{"compound": "ordered K2.5Na2.5GaO4", "space_group": "No. 26", "system": "temperature: 300", "method": "Boltzmann equation in PET-MAD, on a structure that the potential relaxed and DFT didn't", "average lattice thermal conductivity at 300 K from the Boltzmann transport equation with a machine-learned potential [W/(m·K)]": 1.00, "κ_ph at 300 K along the most thermally conductive direction, from the BTE using a machine learning potential (MLP) [W/(m·K)]": 1.19, "phonon thermal conductivity κ_ph in the direction where it is lowest, from the Boltzmann equation with an ML potential at 300 K [W/(m·K)]": 0.75, "MLIP-based Boltzmann-transport lattice thermal conductivity anisotropy (highest/lowest direction) at 300 K": 1.59, "isotropic average of κ_l at 300 K in the absence of isotopic disorder (MLFF-based Boltzmann transport calculation) [W/(m·K)]": 1.00, "MLIP-predicted mean relative line width of the phonon modes at 300 K from the Peierls-Boltzmann equation [%]": 5.0}
{"compound": "ZnGa3TiN5", "space_group": "No. 20", "system": "temperature: 300", "method": "Boltzmann equation in PET-MAD, on a structure that the potential relaxed and DFT didn't", "average lattice thermal conductivity at 300 K from the Boltzmann transport equation with a machine-learned potential [W/(m·K)]": 63.43, "κ_ph at 300 K along the most thermally conductive direction, from the BTE using a machine learning potential (MLP) [W/(m·K)]": 67.65, "phonon thermal conductivity κ_ph in the direction where it is lowest, from the Boltzmann equation with an ML potential at 300 K [W/(m·K)]": 59.52, "MLIP-based Boltzmann-transport lattice thermal conductivity anisotropy (highest/lowest direction) at 300 K": 1.14, "isotropic average of κ_l at 300 K in the absence of isotopic disorder (MLFF-based Boltzmann transport calculation) [W/(m·K)]": 68.96, "MLIP-predicted mean relative line width of the phonon modes at 300 K from the Peierls-Boltzmann equation [%]": 0.5}
{"compound": "KBaAlF6", "space_group": "P3m1", "system": "temperature: 300", "method": "Boltzmann equation in PET-MAD, on a structure that the potential relaxed and DFT didn't", "average lattice thermal conductivity at 300 K from the Boltzmann transport equation with a machine-learned potential [W/(m·K)]": 2.32, "κ_ph at 300 K along the most thermally conductive direction, from the BTE using a machine learning potential (MLP) [W/(m·K)]": 2.37, "phonon thermal conductivity κ_ph in the direction where it is lowest, from the Boltzmann equation with an ML potential at 300 K [W/(m·K)]": 2.23, "MLIP-based Boltzmann-transport lattice thermal conductivity anisotropy (highest/lowest direction) at 300 K": 1.06, "isotropic average of κ_l at 300 K in the absence of isotopic disorder (MLFF-based Boltzmann transport calculation) [W/(m·K)]": 2.33, "MLIP-predicted mean relative line width of the phonon modes at 300 K from the Peierls-Boltzmann equation [%]": 2.8}
{"compound": "Dy4Ge3S12", "space_group": "R3c", "system": "temperature: 300", "method": "Boltzmann equation in PET-OMat, on a structure that the potential relaxed and DFT didn't", "average lattice thermal conductivity at 300 K from the Boltzmann transport equation with a machine-learned potential [W/(m·K)]": 0.41, "κ_ph at 300 K along the most thermally conductive direction, from the BTE using a machine learning potential (MLP) [W/(m·K)]": 0.56, "phonon thermal conductivity κ_ph in the direction where it is lowest, from the Boltzmann equation with an ML potential at 300 K [W/(m·K)]": 0.33, "MLIP-based Boltzmann-transport lattice thermal conductivity anisotropy (highest/lowest direction) at 300 K": 1.70, "isotropic average of κ_l at 300 K in the absence of isotopic disorder (MLFF-based Boltzmann transport calculation) [W/(m·K)]": 0.41, "MLIP-predicted mean relative line width of the phonon modes at 300 K from the Peierls-Boltzmann equation [%]": 4.8}
{"compound": "K2S", "space_group": "Pnma", "system": "temperature: 300", "method": "Boltzmann equation in PET-MAD, on a structure that the potential relaxed and DFT didn't", "average lattice thermal conductivity at 300 K from the Boltzmann transport equation with a machine-learned potential [W/(m·K)]": 0.91, "κ_ph at 300 K along the most thermally conductive direction, from the BTE using a machine learning potential (MLP) [W/(m·K)]": 0.97, "phonon thermal conductivity κ_ph in the direction where it is lowest, from the Boltzmann equation with an ML potential at 300 K [W/(m·K)]": 0.86, "MLIP-based Boltzmann-transport lattice thermal conductivity anisotropy (highest/lowest direction) at 300 K": 1.13, "isotropic average of κ_l at 300 K in the absence of isotopic disorder (MLFF-based Boltzmann transport calculation) [W/(m·K)]": 0.91, "MLIP-predicted mean relative line width of the phonon modes at 300 K from the Peierls-Boltzmann equation [%]": 7.3}
{"compound": "wolframite-type gallium tantalate", "system": "temperature: 300", "method": "Boltzmann equation in PET-MAD, on a structure that the potential relaxed and DFT didn't", "average lattice thermal conductivity at 300 K from the Boltzmann transport equation with a machine-learned potential [W/(m·K)]": 9.74, "κ_ph at 300 K along the most thermally conductive direction, from the BTE using a machine learning potential (MLP) [W/(m·K)]": 12.29, "phonon thermal conductivity κ_ph in the direction where it is lowest, from the Boltzmann equation with an ML potential at 300 K [W/(m·K)]": 6.63, "MLIP-based Boltzmann-transport lattice thermal conductivity anisotropy (highest/lowest direction) at 300 K": 1.85, "isotropic average of κ_l at 300 K in the absence of isotopic disorder (MLFF-based Boltzmann transport calculation) [W/(m·K)]": 9.77, "MLIP-predicted mean relative line width of the phonon modes at 300 K from the Peierls-Boltzmann equation [%]": 1.7}
{"compound": "Na3CuO2", "space_group": "No. 72", "system": "temperature: 300", "method": "Boltzmann equation in PET-MAD (on a structure that the potential relaxed and DFT didn't)", "average lattice thermal conductivity at 300 K from the Boltzmann transport equation with a machine-learned potential [W/(m·K)]": 3.90, "κ_ph at 300 K along the most thermally conductive direction, from the BTE using a machine learning potential (MLP) [W/(m·K)]": 4.50, "phonon thermal conductivity κ_ph in the direction where it is lowest, from the Boltzmann equation with an ML potential at 300 K [W/(m·K)]": 3.20, "MLIP-based Boltzmann-transport lattice thermal conductivity anisotropy (highest/lowest direction) at 300 K": 1.39, "isotropic average of κ_l at 300 K in the absence of isotopic disorder (MLFF-based Boltzmann transport calculation) [W/(m·K)]": 3.90, "MLIP-predicted mean relative line width of the phonon modes at 300 K from the Peierls-Boltzmann equation [%]": 3.0}
{"compound": "RhBO3", "space_group": "R-3c", "system": "temperature: 300, grain: 20", "method": "Boltzmann equation in PET-MAD, on a structure that the potential relaxed and DFT didn't", "average lattice thermal conductivity at 300 K from the Boltzmann transport equation with a machine-learned potential [W/(m·K)]": 53.62, "κ_ph at 300 K along the most thermally conductive direction, from the BTE using a machine learning potential (MLP) [W/(m·K)]": 55.76, "phonon thermal conductivity κ_ph in the direction where it is lowest, from the Boltzmann equation with an ML potential at 300 K [W/(m·K)]": 49.34, "MLIP-based Boltzmann-transport lattice thermal conductivity anisotropy (highest/lowest direction) at 300 K": 1.13, "isotropic average of κ_l at 300 K in the absence of isotopic disorder (MLFF-based Boltzmann transport calculation) [W/(m·K)]": 53.82, "MLIP-predicted mean relative line width of the phonon modes at 300 K from the Peierls-Boltzmann equation [%]": 0.6}
{"compound": "Rb2SnSb2", "space_group": "No. 72", "system": "temperature: 300", "method": "Boltzmann equation in PET-MAD, on a structure that the potential relaxed and DFT didn't", "average lattice thermal conductivity at 300 K from the Boltzmann transport equation with a machine-learned potential [W/(m·K)]": 0.72, "κ_ph at 300 K along the most thermally conductive direction, from the BTE using a machine learning potential (MLP) [W/(m·K)]": 1.04, "phonon thermal conductivity κ_ph in the direction where it is lowest, from the Boltzmann equation with an ML potential at 300 K [W/(m·K)]": 0.55, "MLIP-based Boltzmann-transport lattice thermal conductivity anisotropy (highest/lowest direction) at 300 K": 1.90, "isotropic average of κ_l at 300 K in the absence of isotopic disorder (MLFF-based Boltzmann transport calculation) [W/(m·K)]": 0.74, "MLIP-predicted mean relative line width of the phonon modes at 300 K from the Peierls-Boltzmann equation [%]": 2.7}
{"compound": "Ta3Fe2OsSb3", "space_group": "I-4m2", "system": "temperature: 300", "method": "Boltzmann equation in PET-OMat, on a structure that the potential relaxed and DFT didn't", "average lattice thermal conductivity at 300 K from the Boltzmann transport equation with a machine-learned potential [W/(m·K)]": 13.01, "κ_ph at 300 K along the most thermally conductive direction, from the BTE using a machine learning potential (MLP) [W/(m·K)]": 14.65, "phonon thermal conductivity κ_ph in the direction where it is lowest, from the Boltzmann equation with an ML potential at 300 K [W/(m·K)]": 9.73, "MLIP-based Boltzmann-transport lattice thermal conductivity anisotropy (highest/lowest direction) at 300 K": 1.51, "isotropic average of κ_l at 300 K in the absence of isotopic disorder (MLFF-based Boltzmann transport calculation) [W/(m·K)]": 13.09, "MLIP-predicted mean relative line width of the phonon modes at 300 K from the Peierls-Boltzmann equation [%]": 0.5}
{"compound": "CaGa2As2", "space_group": "No. 166", "system": "temperature: 300, grain: 50", "method": "Boltzmann equation in PET-MAD, on a structure that the potential relaxed and DFT didn't", "average lattice thermal conductivity at 300 K from the Boltzmann transport equation with a machine-learned potential [W/(m·K)]": 7.29, "κ_ph at 300 K along the most thermally conductive direction, from the BTE using a machine learning potential (MLP) [W/(m·K)]": 7.59, "phonon thermal conductivity κ_ph in the direction where it is lowest, from the Boltzmann equation with an ML potential at 300 K [W/(m·K)]": 6.69, "MLIP-based Boltzmann-transport lattice thermal conductivity anisotropy (highest/lowest direction) at 300 K": 1.13, "isotropic average of κ_l at 300 K in the absence of isotopic disorder (MLFF-based Boltzmann transport calculation) [W/(m·K)]": 7.36, "MLIP-predicted mean relative line width of the phonon modes at 300 K from the Peierls-Boltzmann equation [%]": 1.1}